Simulation summary

| crystal | symmetry | system | method | remark | result |
|---|---|---|---|---|---|
| Si-N cleavage reaction in silicon nitride wet etching by aqueous HF₂⁻ (model cluster Si(NHSiH₃)(OH)₂-NHSiH₃) | - | 3 further explicit waters, etchant at 1 mol/L, an alternative to the lowest path found, associative path | ωB97M-V/C-PCM//B3LYP-D4 | this method missed its lab check; ωB97M-V's Si-N barriers are far below those from measured etch rates | ΔG‡ at 25 °C (maximum rise in G from the reactants or any prior minimum) 57.6 kJ mol⁻¹ |
| displacement of 4 H₂O from [Cu(H₂O)₆]²⁺(aq) by C₄H₁₃N₃(aq) to form [Cu(C₄H₁₃N₃)(H₂O)₂]²⁺(aq) | - | ligand, in any protonation state: diethylenetriamine | r2SCAN-D4/SMD//B3LYP-D4 with 12 explicit outer waters | the same calculation in ωB97M-V/SMD missed its lab check; the method's mean absolute error on like measurements is 1.9 log units | decadic logarithm of the complexation constant at 25 °C 21.7 |
| amorphous HfO₂ bearing 6.7 fluorine atoms per square nanometer | - | O atom (in C2H3O2; bonded to C, and to Hf of the surface; one of 2 alike) of reacted acetic acid (split into C2H3O2 (on Hf) and H (on O)), coverage 0.84 per nm² | HSE06 ΔSCF on r2SCAN+rVV10 geometries | its lab check passed, but had no case like this; one small patch, and a learned potential made the glass; the surface is metastable, as it has a lower form; other products may be lower | O 1s core ionization energy (relative to the vacuum level of the surface with no adsorbate, calibrated using one experimental peak) 537.87 eV; O 1s CLS relative to the substrate component 2.24 eV |
| AlN(0001), with NH2 on three in four of the top Al atoms and NH3 on the rest | - | MoF6 adsorbed, 1.00 nm² cell, gas at 10 Pa | transition-state theory on optB88-vdW//r2SCAN+rVV10 | not checked against measurements; includes a surface proton's move; the polar slab has an unscreened field | log10 θ_mol,eq (fractional, non-reactive) at 250 °C -3.5 |
| gas-phase reaction SiH2(NEt2)2 + H2O → SiH2(NEt2)(OH) + HNEt2 | - | - | ωB97M(2)//PBE0-D3(BJ) | not checked against measurements | reaction enthalpy change, ΔH_rxn (298 K) -40.7 kJ mol⁻¹ |
| MoO₂Cl adsorbate on the mixed molybdenum/nitrogen termination of beta-Mo₂N(001) | - | - | rev-vdW-DF2 | - | shortest bond from adsorbate Mo to surface Mo 2.73 Å; closest Cl(ads)–Mo(surf) contact 2.54 Å; closest O(ads)–Mo(surf) contact 2.00 Å; Mo–Cl bond length in the adsorbate 2.42 Å; longest intra-adsorbate Mo-O bond length 1.83 Å |
| θ-Al2O3 | C2/m | vacancy of Al next to a vacancy of O, charge +2, spin 3/2, on the Al site with 4 O at a mean 1.77 Å and the O site with 3 Al at a mean 1.83 Å, about Cs symmetry, nucleus: Al with 6 O at 1.85 to 1.93 Å, part of the defect, 3.52 Å from the atom with the most spin | DD-PBE0 on HSE06 geometries | the ground state is unsure; the isotropic part lacks core polarization | isotropic hyperfine parameter a for ²⁷Al -22.9 MHz; axial part b of the aluminum-27 hyperfine interaction (A∥ = A_iso + 2b) 0.51 MHz |
| reaction Rh(C2H4)2(acac)* + O* → Rh(C2H4)2* + CH3C(O)2CHC(CH3)O* on Rh(211) | - | acac: acetylacetonate | rev-vdW-DF2 | this method puts whole depositions too far uphill; a pose with a barely broken bond is lower | reaction energy at infinite separation of the adsorbed species -0.59 eV |
| sinoite (disilicon dinitride oxide) | - | Ni interstitial (Niᵢ) | DD-RSH-CAM | a lower state may be missing; this method missed its lab check | highest stable charge q 2 e |
| α-quartz SiO2 | P3221 | Ge on Si's site next to interstitial H, charge -1, C1 symmetry | HSE06 at r2SCAN's lattice | the structure may be metastable in r2SCAN | hydrogen–oxygen bond distance in the defect center 0.980 Å; d(H···O) from the defect H to the closest acceptor it faces 1.635 Å |
| aqueous Si(OH)₃-NHBH₂ + OH⁻ reaction (Si–N cleavage, SiBN cluster model) | - | 3 further explicit waters, etchant at 1 mol/L, associative path | ωB97M-V/SMD//B3LYP-D4 | this method missed its lab check; ωB97M-V's Si-N barriers are far below those from measured etch rates | ΔG‡ at 25 °C (maximum rise in G from the reactants or any prior minimum) 68.8 kJ mol⁻¹; log10 of the per-bond transition state theory rate in s⁻¹ at 25 °C in 1 M etchant 0.7; Eyring log(k2/M⁻¹ s⁻¹) per bond at 25 °C and infinite dilution 3.1 |
| adlayer of hfac on Cu(111) | - | 1.41 nm² cell, hfac: hexafluoroacetylacetonate | optB88-vdW//rev-vdW-DF2 | not checked against measurements; lies above a mixture of thinner and denser layers in rev-vdW-DF2 | adsorbate formation energy, averaged over the adlayer at 1.4/nm², with respect to H₂O(g), CH₄(g), HF(g) and H₂(g) 8.78 eV |
| adsorbed H₂O on clean anatase-TiO₂(101) | - | coverage 0.86 per nm², intact | RPBE-D3//r2SCAN+rVV10 | - | ΔE_ads (negative means binding) -0.85 eV |
| isolated neutral Li–Ru atom pair | - | lowest electronic state found, classical scattering by the repulsive part of the potential, by centre-of-mass energy | scalar-relativistic ωB97M-V | not checked against measurements | MTCS at 100 eV 1.89 Å²; MTCS at 300 eV 1.01 Å²; MTCS at 1000 eV 0.444 Å²; MTCS at 3000 eV 0.173 Å² |
| dissociative ionization of gas-phase MoOBr₃ by electron impact to give MoBr₃⁺ + O + 2e⁻ | - | - | B2GP-PLYP-D3(BJ)//ωB97X-D3(BJ) | not checked against measurements | thermochemical onset at 0 K 14.89 eV |
| M-phase (P21/c) Hf₀.₅Zr₀.₅O₂ (111) film with 3 layers of metal ions and vacuum on both sides | - | Hf and Zr in alternate planes, with 4 H2O taken up on each face per 49 Å² cell | r2SCAN+rVV10 | not checked against measurements; sensitive to the arrangement of H | mean M–(μ_3-O) bond distance on the face with the higher vacuum energy level 2.10 Å; avg. O Bader charge (bound to 3 cations, higher-E_vac face) -1.31 e; mean M–(μ_4-O) bond distance on the face with the higher vacuum energy level 2.19 Å; avg. O Bader charge (bound to 4 cations, higher-E_vac face) -1.35 e; ⟨d(OH–cation)⟩ for OH bound to 1 cation (higher-vacuum-level surface) 2.11 Å; mean net charge per OH from Bader analysis (bound to 1 cation, higher-vacuum-level face) -0.69 e |